DFT results

W5Al (C2/m) | OFR2 | average DOS within approximately ±0.4 eV of the Fermi level: 0.528 states/eV per atom
Zr2Pt3NiSi4 (P-4m2), neutral Ni vacancy, 40-atom cell | WC (remark: doubtful: the average over energy may be far from the value at the Fermi level itself, and can even change the other way) | average DOS within approximately ±0.4 eV of the Fermi level: 0.373 states/eV per atom
Al5Mg7Ba (#8), V_Al⁰ (next to 3 Al and 7 Mg), supercell of 26 atoms | HSE06 hybrid DFT | average DOS within approximately ±0.4 eV of the Fermi level: 0.319 states/eV per atom
V2TiMoS8 (Pmm2) | SCAN+rVV10 | average DOS within approximately ±0.4 eV of the Fermi level: 0.360 states/eV per atom | spin polarization around the Fermi energy: 21.87 % | largest atomic spin magnetic moment: 0.921 μ_B
Cu3Pd2Ba (#191) | MS1 | average DOS within approximately ±0.4 eV of the Fermi level: 0.306 states/eV per atom
Cu3Pt3Ti2 (#155), Pd_Pt, 1 of 12 replaced | vdW-DF2 | average DOS within approximately ±0.4 eV of the Fermi level: 0.425 states/eV per atom
Ru6TiHfC (#216) | TPSS | average DOS within approximately ±0.4 eV of the Fermi level: 0.978 states/eV per atom
Ca2Zn7In (C222) | r2SCAN+D3(BJ) | average DOS within approximately ±0.4 eV of the Fermi level: 0.398 states/eV per atom
La2Ir2Ni (C2/m), Pt substituting for Ir, 1 in 12 | r2SCAN meta-GGA | average DOS within approximately ±0.4 eV of the Fermi level: 0.603 states/eV per atom
Ga2Rh3La (#191), Hg_Ga, Hg doping level: 8.33% | r2SCAN meta-GGA | average DOS within approximately ±0.4 eV of the Fermi level: 0.493 states/eV per atom
In3Pt7 (#2), Ni_Pt (site 1 of 4), 1 of 21 replaced | HSE06 hybrid DFT | average DOS within approximately ±0.4 eV of the Fermi level: 0.400 states/eV per atom
InZnPd4Sc2 (#166) | r2SCAN meta-GGA | average DOS within approximately ±0.4 eV of the Fermi level: 0.506 states/eV per atom